Computed values

transition-state theory on rev-vdW-DF2//r2SCAN+rVV10 predicts that the reaction Ru(chd)(CO)3 → Ru(chd)(CO)2* + CO (Ru(chd)(CO)3 = tricarbonyl(1,3-cyclohexadiene)ruthenium) at a full inhibitor layer of trimethoxy(propyl)silane (bound by Si(nPr)(OMe)3 + H* → SiC5H13O2* + CH4O; 2.8 per nm²) on amorphous SiO2 with 4.1 OH/nm² (1.45 nm² periodic slab, gas held at 10 Pa) (remark: not checked against measurements; from a constrained structure, not a true saddle; one patch of a glass that a learned potential made; the final products' energy is unknown; the slab has a lower form; with estimated vibrations) has a log10 of the net rate per site in s⁻¹ at 150 °C, for this reaction in the absence of competing ones of -47.2, a log10 of the net rate per site in s⁻¹ at 250 °C, for this reaction in the absence of competing ones of -38.3 and a log10 of the net rate per site in s⁻¹ at 350 °C, for this reaction in the absence of competing ones of -32.1.
transition-state theory on HSE06-D3(BJ)//r2SCAN+rVV10 gives the reaction [C4H9S]* + Hf(NEtMe)4 → NEtMe* + [C4H9S]Hf(NEtMe)3 (Hf(NEtMe)4 = tetrakis(ethylmethylamido)hafnium) at a full inhibitor layer of butanethiol (bound by BuSH + OH* → C4H9S* + H2O; 3.3 per nm²) on amorphous HfO2 with 6.7 OH/nm² (1.19 nm² periodic slab, gas held at 10 Pa) (remark: not checked against measurements; from a constrained structure, not a true saddle; one patch of a glass that a learned potential made; with estimated vibrations) a log10 of the net rate per site in s⁻¹ at 150 °C, for this reaction in the absence of competing ones of -11.2, a log10 of the net rate per site in s⁻¹ at 250 °C, for this reaction in the absence of competing ones of -10.4 and a log10 of the net rate per site in s⁻¹ at 350 °C, for this reaction in the absence of competing ones of -9.9.
transition-state theory on r2SCAN+rVV10 gives the reaction HfCp(NMe2)3 → Hf(C5H5)(NMe2)2* + NMe2* (HfCp(NMe2)3 = (cyclopentadienyl)tris(dimethylamido)hafnium) at a full inhibitor layer of acetic acid (bound by AcOH → C2H3O2* + ½ H2; 7.4 per nm²), less one molecule per cell, on clean W(110) surface (1.48 nm² periodic slab, gas held at 10 Pa) (remark: not checked against measurements; from a constrained structure, not a true saddle; the final products' energy is unknown; the inhibitors move aside, over an unknown barrier; with estimated vibrations) a log10 of the net rate per site in s⁻¹ at 150 °C, for this reaction in the absence of competing ones of -59.9, a log10 of the net rate per site in s⁻¹ at 250 °C, for this reaction in the absence of competing ones of -49.8 and a log10 of the net rate per site in s⁻¹ at 350 °C, for this reaction in the absence of competing ones of -42.9.
transition-state theory on rev-vdW-DF2//r2SCAN+rVV10 gives the reaction [C5H4N]* + Hf(MeCp)2Me(OMe) → Me* + [C5H4N]Hf(MeCp)2(OMe)* (Hf(MeCp)2Me(OMe) = methoxo(methyl)bis(methylcyclopentadienyl)hafnium) at a full inhibitor layer of pyridine (bound by pyridine → C5H4N* + ½ H2; 4.7 per nm²), less one molecule per cell, on clean Cu(111) surface (1.48 nm² periodic slab, gas held at 10 Pa) (remark: not checked against measurements; from a constrained structure, not a true saddle; the final products' energy is unknown; with estimated vibrations) a log10 of the net rate per site in s⁻¹ at 150 °C, for this reaction in the absence of competing ones of -24.9, a log10 of the net rate per site in s⁻¹ at 250 °C, for this reaction in the absence of competing ones of -20.6 and a log10 of the net rate per site in s⁻¹ at 350 °C, for this reaction in the absence of competing ones of -17.6.
transition-state theory on rev-vdW-DF2//r2SCAN+rVV10 gives the reaction Hf(NMe2)4 → Hf(NMe2)3* + NMe2* (Hf(NMe2)4 = tetrakis(dimethylamido)hafnium) at a full inhibitor layer of C6H6 (bound by C6H6 → C6H6*; 2.5 per nm²) on clean Ru(0001) surface (1.57 nm² periodic slab, gas held at 10 Pa) (remark: not checked against measurements; from a constrained structure, not a true saddle; includes a rearrangement of the surface; the inhibitors move aside, over an unknown barrier; the product can fall back, so it assumes a further step that takes 1 s; with estimated vibrations) a log10 of the net rate per site in s⁻¹ at 150 °C, for this reaction in the absence of competing ones of -26.7, a log10 of the net rate per site in s⁻¹ at 250 °C, for this reaction in the absence of competing ones of -25.4 and a log10 of the net rate per site in s⁻¹ at 350 °C, for this reaction in the absence of competing ones of -24.5.
transition-state theory on ωB97M-V//r2SCAN+rVV10 gives the reaction Si-H* + SiMe3(NMe2) → Si-NMe2* + SiHMe3 (SiMe3(NMe2) = (dimethylamino)trimethylsilane) on (0001) surface of β-Si3N4 bearing 6.0 Si-H bonds and 6.0 NH groups per square nanometer (1.50 nm² periodic slab, gas held at 10 Pa) (remark: r2SCAN+rVV10 missed its lab check on sticking probabilities; with estimated vibrations) a log10 of the net rate per site in s⁻¹ at 150 °C, for this reaction in the absence of competing ones of -22.6, a log10 of the net rate per site in s⁻¹ at 250 °C, for this reaction in the absence of competing ones of -18.9, a log10 of the net rate per site in s⁻¹ at 350 °C, for this reaction in the absence of competing ones of -16.4 and a log10 of the net rate per site in s⁻¹ at 450 °C, for this reaction in the absence of competing ones of -14.5.
transition-state theory on optB88-vdW//r2SCAN+rVV10 predicts that the reaction MoO2Cl2 → MoO2Cl* + Cl* at a full inhibitor layer of N,N-dimethylaniline (bound by PhNMe2 → C8H10N* + ½ H2; 2.0 per nm²) on bare Mo(110) (1.54 nm² cell, gas at 10 Pa) (remark: not checked against measurements; a higher saddle may lie on the way; from a constrained structure, not a true saddle; the product can fall back, so it assumes a further step that takes 1 s; with estimated vibrations) has a log10 of the net rate per site in s⁻¹ at 250 °C, for this reaction in the absence of competing ones of -9.7, a log10 of the net rate per site in s⁻¹ at 400 °C, for this reaction in the absence of competing ones of -7.5 and a log10 of the net rate per site in s⁻¹ at 550 °C, for this reaction in the absence of competing ones of -6.2.
transition-state theory on ωB97M-V//r2SCAN+rVV10 gives the reaction HfCp(OMe)3 → Hf(C5H5)(OMe)2* + OMe* (HfCp(OMe)3 = (cyclopentadienyl)trimethoxohafnium) on amorphous Al2O3 with 7.2 OH/nm² (1.11 nm² periodic slab, gas held at 10 Pa) (remark: r2SCAN+rVV10 missed its lab check on sticking probabilities; a lower path may exist; crowded by its periodic images; one patch of a glass that a learned potential made; the product can fall back, so it assumes a further step that takes 1 s; the slab has a lower form; with estimated vibrations) a log10 of the net rate per site in s⁻¹ at 150 °C, for this reaction in the absence of competing ones of -1.3, a log10 of the net rate per site in s⁻¹ at 250 °C, for this reaction in the absence of competing ones of -1.2, a log10 of the net rate per site in s⁻¹ at 350 °C, for this reaction in the absence of competing ones of -3.5 and a log10 of the net rate per site in s⁻¹ at 450 °C, for this reaction in the absence of competing ones of -5.6.
transition-state theory on rev-vdW-DF2//r2SCAN+rVV10 gives the reaction Mo(NMe2)4 → C8H23MoN4* + H* (by C-H scission, on the surface's metal atoms; Mo(NMe2)4 = tetrakis(dimethylamido)molybdenum) at a full inhibitor layer of acetic acid (bound by AcOH → C2H3O2* + ½ H2; 5.6 per nm²) on bare TiN(100) (1.78 nm² cell, gas at 10 Pa) (remark: not checked against measurements; from a constrained structure, not a true saddle; its electronic state is in doubt; the final products' energy is unknown; with estimated vibrations) a log10 of the net rate per site in s⁻¹ at 150 °C, for this reaction in the absence of competing ones of -42.4, a log10 of the net rate per site in s⁻¹ at 250 °C, for this reaction in the absence of competing ones of -35.6 and a log10 of the net rate per site in s⁻¹ at 350 °C, for this reaction in the absence of competing ones of -30.9.
transition-state theory on optB88-vdW//r2SCAN+rVV10 predicts that the reaction BuPO3H2 → O2P(OH)Bu* + H* (by O-H scission; BuPO3H2 = butylphosphonic acid) on bare C54 TiSi2(001) surface (1.57 nm² periodic slab, gas held at 10 Pa) (remark: r2SCAN+rVV10 missed its lab check on sticking probabilities; assumes that the H is carried off; other bonds change too; the slab has a lower form) has a log10 of the net rate per site in s⁻¹ at 150 °C, for this reaction in the absence of competing ones of 4.3, a log10 of the net rate per site in s⁻¹ at 250 °C, for this reaction in the absence of competing ones of 4.3, a log10 of the net rate per site in s⁻¹ at 350 °C, for this reaction in the absence of competing ones of 4.3 and a log10 of the net rate per site in s⁻¹ at 450 °C, for this reaction in the absence of competing ones of 4.2.